Simulation summary

- ZrTaCSn (P-3m1, #164), N-for-C substitution ($\mathrm{N_{C}}$) (next to 6 Zr), substituted fraction x = 1/8: HSE06 substitution energy -1.3 eV
- W$_2$MoS$_6$ (P1, #1), N-for-S substitution ($\mathrm{N_{S}}$) (site 5 of 6), substituted fraction x = 1/24: r2SCAN+D3(BJ) substitution energy 1.9 eV
- Cu$_2$HgSiS$_2$Se$_2$ (C2, #5), B-for-Si substitution ($\mathrm{B_{Si}}$), substituted fraction x = 1/4: PBEsol substitution energy 1.0 eV
- NiRh$_2$S$_4$ (I4$_1$/amd, #141), Bi-for-Ni substitution ($\mathrm{Bi_{Ni}}$), substituted fraction x = 1/4: LDA (remark: doubtful: it includes the strain energy of another functional's geometry) substitution energy 2.1 eV
- CoAu$_3$Al$_6$ (P3m1, #156), Cd-for-Au substitution ($\mathrm{Cd_{Au}}$) (next to 7 Al), substituted fraction x = 1/12: HSE06 substitution energy 2.1 eV
- In$_3$P$_2$Sb (Cm, #8), Sn-for-In substitution ($\mathrm{Sn_{In}}$) (site 1 of 6), substituted fraction x = 1/18: LDA (remark: doubtful: it includes the strain energy of another functional's geometry) substitution energy 0.8 eV
- BaSrMg$_2$Bi$_4$ (I4mm, #107), Pb-for-Bi substitution ($\mathrm{Pb_{Bi}}$) (site 2 of 3), substituted fraction x = 1/20: PET-OMat-S (machine-learned potential) substitution energy 0.8 eV
- ZrNi$_4$P$_2$ (P4$_2$/mnm, #136), W-for-Zr substitution ($\mathrm{W_{Zr}}$), substituted fraction x = 1/4: r2SCAN+SOC substitution energy 3.6 eV
- ilmenite-type ZnSnO$_3$, Se-for-Sn substitution ($\mathrm{Se_{Sn}}$), substituted fraction x = 1/8: PBEsol (remark: doubtful: this method may have relaxed the cell to another structure than the given one) substitution energy 3.7 eV
- V$_3$Cr$_3$Mn$_2$ (Pmmm, #47), Ni-for-Cr substitution ($\mathrm{Ni_{Cr}}$) (next to 2 Cr and 6 V), substituted fraction x = 1/12: PBEsol substitution energy 0.5 eV
- Pd$_3$Bi$_2$S$_2$ (I2$_1$3, #199), Sn-for-Bi substitution ($\mathrm{Sn_{Bi}}$), substituted fraction x = 1/8: r2SCAN substitution energy -0.2 eV
- SrZnBiF (P4/nmm, #129), Ge-for-Bi substitution ($\mathrm{Ge_{Bi}}$), substituted fraction x = 1/8: PBEsol substitution energy -0.1 eV
- monoclinic K1 Rb1 S4 Sb2 (C2), Ge-on-Sb substitution (GeSb) (site 2 of 2), 1 in 8: SevenNet-l3i5 (machine-learned potential) substitution energy 0.0 eV
- MgCdSi2P4 (I-4), Sb substituting for Cd, 1 in 4: SevenNet-l3i5 (machine-learned potential) substitution energy 1.3 eV
- Sc$_2$SbBi (Pbcm, #57), Ge-for-Bi substitution ($\mathrm{Ge_{Bi}}$), substituted fraction x = 1/8: LDA (remark: doubtful: it includes the strain energy of another functional's geometry) substitution energy 0.6 eV
- Cd$_5$HgS$_3$Se$_3$ (P3m1, #156), Al-for-Cd substitution ($\mathrm{Al_{Cd}}$) (site 1 of 5), substituted fraction x = 1/15: N12 (remark: doubtful: it includes the strain energy of another functional's geometry) substitution energy 0.1 eV
- GaAl$_4$P$_2$As$_3$ (Cm, #8), In-for-Al substitution ($\mathrm{In_{Al}}$) (site 3 of 4), substituted fraction x = 1/12: r2SCAN substitution energy 0.7 eV
- Ba$_2$Mg$_4$In$_3$Ga (C222, #21), Au-for-In substitution ($\mathrm{Au_{In}}$) (4-fold site), substituted fraction x = 1/9: r2SCAN substitution energy -0.8 eV
- Ba$_3$AlO$_5$ (I4/mcm, #140), Y-for-Ba substitution ($\mathrm{Y_{Ba}}$) (10-fold site), substituted fraction x = 1/24: r2SCAN substitution energy -2.8 eV
- Pt$_9$ZnSn$_2$ (P4/mmm, #123), Sb-for-Sn substitution ($\mathrm{Sb_{Sn}}$), substituted fraction x = 1/8: HSE06 (remark: doubtful: it includes the strain energy of another functional's geometry) substitution energy 0.5 eV
- open-framework Si (Si24), substitutional Re dopant ($\mathrm{Re_{Si}}$) (site 2 of 3), substituted fraction x = 1/36: PBEsol substitution energy 3.3 eV
- Mn$_2$Sn$_3$O$_8$ (C2/m, #12), N-for-O substitution ($\mathrm{N_{O}}$) (next to 3 Sn), substituted fraction x = 1/16: N12 (remark: doubtful: it includes the strain energy of another functional's geometry) substitution energy 3.6 eV
- Sr$_3$Pd$_4$Bi$_2$Sb$_2$ (P-3m1, #164), Pb-for-Bi substitution ($\mathrm{Pb_{Bi}}$), substituted fraction x = 1/8: AM05 (remark: doubtful: it includes the strain energy of another functional's geometry) substitution energy 0.1 eV
- SrBi$_2$O$_4$ (C2/m, #12), Y-for-Sr substitution ($\mathrm{Y_{Sr}}$), substituted fraction x = 1/4: r2SCAN+D3(BJ) substitution energy -0.8 eV